Crystal; Symmetry; System; Method; Remark; Result
amorphous indium-zinc oxide (2:1 In:Zn); -; "metal with a share of the trapped electrons at an O vacancy holding one H (charge -1; with two electrons trapped on metals)"; HSE06 on r2SCAN geometries; "such values missed their lab check, which had only other elements; a learned potential made the glass; most sites may ionize in a larger cell; some sites aren't minima in HSE06; most sites include a lasting rearrangement of the glass; most sites are probably less stable than at charge +1"; "mean abs(C_Q) of ¹¹⁵In over 4 sites where the atom is In 274 MHz; min. absolute ¹¹⁵In QCC (C_Q, 4 In sites) 188 MHz; max. absolute ¹¹⁵In QCC (C_Q, 4 In sites) 376 MHz; 1σ variation over 4 In sites in the unsigned ¹¹⁵In NMR quadrupolar coupling C_Q 98 MHz"
o-HfO2 (Pca2₁, polar); -; (111) film, -2% biaxial strain, homogeneous switching via the tetragonal phase; PBEsol; "the same calculation in r2SCAN+rVV10 missed its lab check; real films switch at far lower fields"; "intrinsic E_c from the steepest slope of the path (forward) 14.6 MV/cm; homogeneous-switching coercive field from the path's steepest slope, backward 14.5 MV/cm"
amorphous In-Ga-Zn oxide (In:Ga:Zn = 3:1:1); -; In atom (bonded to 6 O at 2.09 to 2.31 Å), defect-free, quenched sample 3; HSE06 on r2SCAN geometries; "such values missed their lab check, which had only other elements; a learned potential made the glass"; QCC C_Q for In-115 87 MHz
beta-silicon nitride; -; interstitial silicon, N↑ − N↓ equivalent to 0 μB at q = 0 and 1 μB at q = -1; HSE06; the spin is unsure; "acceptor ionization energy (0/-1) 4.03 eV; (0/-1) level's depth below the conduction band minimum 1.74 eV"
IrSi (iridium monosilicide); Pnma; N bound to the Ir vacancy, 3 Si and 1 Ir around the nitrogen atom; r²SCAN; -; "Bader charge on N -2.07 e; Bader atomic volume of nitrogen 12.5 Å^3"
gas-phase reaction Al(CH3)ClI → Al(CH3)I + Cl; -; -; a collision-limit estimate on PBE0-D3(BJ) with Lindemann falloff; not checked against measurements; upper bound on the rate constant as log10(k/s⁻¹), 300 °C, 100 Pa N2 -27.1
OH-covered Cu2O(100) (5.6 bridging OH per nm²), a model for native Cu oxide; -; "MoCl5 adsorbed on a full inhibitor layer of butylphosphonic acid (bound by BuPO3H2 + OH* → PC4H10O3* + H2O; 5.6 per nm²), 1.43 nm² supercell"; transition-state theory on optB88-vdW//r2SCAN+rVV10; "not checked against measurements; the adsorbed precursor is ionized, so this holds only at about one per cell; with estimated vibrations"; "molecular desorption activation energy from the local Arrhenius slope at 400 °C 0.74 eV; log10 k_des (k_des in s⁻¹) for desorption of the intact molecule at 250 °C 9.4; log10 k_des (k_des in s⁻¹) for desorption of the intact molecule at 400 °C 11.0; log10 k_des (k_des in s⁻¹) for desorption of the intact molecule at 550 °C 12.0"
1,5-cyclooctadiene adsorbed on α-cristobalite SiO2(101) with 4.9 single silanols per nm²; -; coverage 0.61 per nm², intact; r2SCAN+rVV10; -; "E_def(surface) 0.18 eV; E_def(adsorbate) 0.01 eV; interaction term of the adsorption energy, with adsorbate and surface in their deformed geometries -0.95 eV; change in nonlocal dispersion energy on adsorption -0.37 eV"
LaIrIn5; P4/mmm; r2SCAN structure; r2SCAN + SOC; -; "Sharvin conductance per unit area through the (001) plane 0.305 ×10¹⁵ S/m²; Sharvin conductance per unit area through the (100) plane 0.408 ×10¹⁵ S/m²; Sharvin conductance per unit area through the (110) plane 0.444 ×10¹⁵ S/m²; Sharvin conductance per unit area through the (101) plane 0.395 ×10¹⁵ S/m²; Sharvin conductance per unit area through the (111) plane 0.427 ×10¹⁵ S/m²"
SiMe3Cl adsorbed on W(110), with half a layer of O in threefold hollows (2×1); -; coverage 0.88 per nm², reacted: split into SiC3H9 (on O) and Cl (on W), 1 Si-Cl bond opened; vdW-DF2; "not checked against measurements; other products may be lower"; reactive adsorption energy relative to the gas-phase molecule (negative = exothermic) -1.18 eV
polar orthorhombic (space group No. 29, Pca2_1) ZrO2 containing Mo on 12.5% of cation sites and compensating cation-site vacancies on 6.25% of cation sites; -; 0 GPa, Zr26Mo4O64 quasirandom supercell, single configuration, single domain, 1-axis on the long axis, 3-axis on the polarization vector as defined from cubic fluorite; LDA; "not checked against measurements; functionals disagree widely"; piezoelectric stress constant e33 -1.33 C/m²
N dopant at the O site of amorphous In-Ga-O with cation ratio In:Ga = 3:1; -; O site with original O–In bond lengths of 2.15, 2.16, 2.17 and 2.21 Å, E_F at the CBM, referenced to ½N2 and ½O2; r²SCAN; "a learned potential made the glass; not checked against measurements, and a related check on crystals missed; a single hole may be bound too weakly; one site in one model"; energy required to form the defect in charge state 0 4.94 eV
aqueous cleavage of the Sn-O bond of Sn(CH3)(OH)2-OSn(OH)2CH3 (a cluster model of a tin-oxo resist) by H2O2 (keeping its O-O bond); -; 3 extra explicit H2O, [etchant] = 1 M, incoming ligand coordinates to the metal first; r2SCAN-D4/SMD//B3LYP-D4; "this method missed its lab check; the change with temperature is unreliable; the metal has fewer neighbors than in many solids, so may react far more easily than its film; the metal may hold too few waters; ωB97M-V's barriers on metals are below measured ones; forms with a further bridge, which can be much lower, were left out"; per-bond log10 TST rate (rate in s⁻¹) for 1 M etchant at T = 80 °C 8.9
gaseous Se(iPr)Cl; -; name: chloro(isopropyl)selenium; ωB97M-V//ωB97X-D3(BJ); -; "Se 4p contribution to the orbital from which the electron is removed in vertical ionisation 81 %; Cl 3p contribution to the orbital from which the electron is removed in vertical ionisation 15 %; root-mean-square radius of the orbital emptied on vertical ionisation 1.7 angstrom"
NbSi2; P6222; randomly placed interstitial O atoms, 3.2 per 100 lattice sites, atoms at rest, averaged over directions; r2SCAN + Kubo-Greenwood on PBEsol geometries; not checked against measurements; "residual (zero-temperature) resistivity 114 μΩ-cm; residual resistivity per unit defect concentration 36 μΩ cm per % of sites"
polar Pca2₁ HfO2 containing Ba on 3.12% of cation sites together with compensating O-site vacancies on 1.56% of O sites; -; uniform switching with polar-spacer interchange, (001) film, ε_biax = -3%, one quasirandom Hf31BaO63 cell; PBEsol; "the same calculation in r2SCAN+rVV10 missed its lab check; real films switch at far lower fields"; "intrinsic E_c from the steepest slope of the path (forward) 17.3 MV/cm; homogeneous-switching coercive field from the path's steepest slope, backward 14.6 MV/cm"